First-principles data

r2SCAN gives titanium niobium phosphide (Ti3NbP3) (space group No. 221) a theoretical bandgap of 0.00 eV.

r2SCANh gives zinc hafnium titanium oxide (Zn16HfTi7O32) (space group No. 5) a theoretical band gap including spin-orbit coupling of 3.84 eV, a theoretical density of 5.68 g/cm³ and an energy above the convex hull of competing phases of 20 meV per atom.

r2SCAN+rVV10 predicts that a (10-11)-oriented surface of tantalum molybdenum silicide (Ta2Mo3Si) (space group No. 194) has a surface energy γ of 3.13 J/m².

r2SCAN+rVV10 predicts that chalcopyrite lithium aluminum telluride has a theoretical density of 4.03 g/cm³ and an atomization energy per atom of 3.41 eV/atom.

r2SCAN gives SrLaTa2O3N3 (space group P1) a B_0 of 168 GPa.

RPBE predicts that the (001) surface of Zr3Ir5Be2 (space group P4/mbm) (slab: large) has a RPBE-calculated hydrogen adsorption energy ΔE_H* of -0.749 eV.

r2SCAN+rVV10 predicts that a (101)-oriented surface of zirconium copper silicide (Zr2CuSi2) (space group No. 12) has a work function φ of 4.04 eV.

r2SCAN+rVV10 predicts that neodymium zinc telluride (Nd4ZnTe3) (space group No. 221) has a theoretical density of 6.89 g/cm³ and a DOS at E_F of 0.50 per eV per atom.

HSE06 predicts that MgSbO3 (space group No. 146) has a theoretical minimum direct energy gap of 3.11 eV.

an independent-particle absorption spectrum with spin-orbit coupling (r2SCAN, with HSE06's shift) gives potassium copper telluride (KCuTe) (space group No. 194) (gap: HSE06, wavelength: 589, thickness: 500) a theoretical optical absorption edge minus bandgap (with SOC) of 0.08 eV, a refractive index at 589 nm including spin-orbit coupling of 2.84 and a Δn (589 nm, with SOC) of 0.897.

r2SCAN gives lithium copper indium sulfide (LiCuIn2S4) (space group No. 82) a theoretical density of 4.06 g/cm³, an energy above the convex hull of competing phases of 4 meV per atom and an atomization energy per atom of 3.63 eV/atom.

r2SCAN+rVV10 predicts that He_i in wurtzite cadmium telluride has a binding energy of an extra helium atom to the host lattice of -0.21 eV, a change in cell volume induced by one extra helium atom of 2.7 Å³ and a change in the cell's net magnetic moment due to a single helium interstitial of 0.00 μB.

r2SCAN gives a (310)-oriented surface of magnesium cadmium oxide (MgCd2O3) (space group No. 36) a surface energy γ of 1.09 J/m².

r2SCAN gives Ba4SbCl5 (space group Pmn21) a ΔH_f of -2.48 eV/atom.

r2SCAN+rVV10 gives thallous sulfide (space group No. 164) a shear elastic modulus of 9 GPa and a Young's modulus of 23 GPa.

r2SCAN predicts that zirconium bismuth oxide (Zr3BiO) (space group No. 63) has a theoretical density of 8.77 g/cm³, an energy above the convex hull of competing phases of 147 meV per atom, an atomization energy per atom of 5.70 eV/atom and a DOS at E_F of 0.88 per eV per atom.

r2SCAN+rVV10 gives PdTeSe (space group No. 156) a cell volume per atom of 22.0 A^3/atom.

r2SCAN predicts that lanthanum bismuth oxide (La5Bi2O12) (space group No. 12) has a cell volume per atom of 16.7 A^3/atom.

r2SCAN predicts that M-fergusonite samarium tantalate has an ε_s of 19.1.

r2SCAN predicts that palladium silicide (Pd4Si) (space group No. 65) (remark: −1.53 eV and −1.85 eV on other faces) has a CO adsorption energy using the regularized-restored SCAN (r²SCAN) functional of -1.759 eV.

DD-r2SCANH with spin-orbit coupling predicts that Cu3PS4 (space group Pmn21) has a bandgap difference (lowest direct − fundamental, DD-r2SCANH) of 0.09 eV.

r2SCAN predicts that a (10-1)-oriented surface of strontium indium tantalum oxide (Sr2InTaO6) (space group No. 14) has a surface energy γ of 1.35 J/m².

r2SCAN+rVV10 gives an AgCu2SbTe4(114) slab (space group No. 121) a surface energy γ of 0.42 J/m².

r2SCAN+rVV10 predicts that margarosanite (Ca2PbSi3O9) has an energy of the next band above the CBM at the same k-point, relative to the CBM of 0.62 eV, a minimum splitting between the top two valence bands near the VBM of 0.02 eV, an effective hole mass m_h* along the direction of smallest mass of 2.77 m_e, a largest principal effective mass of holes of 14.13 m_e, an energy separation between the VBM and the opposite-spin valence band edge of 0.00 eV and a vertical energy spacing from the valence band edge to the next band below of 0.10 eV.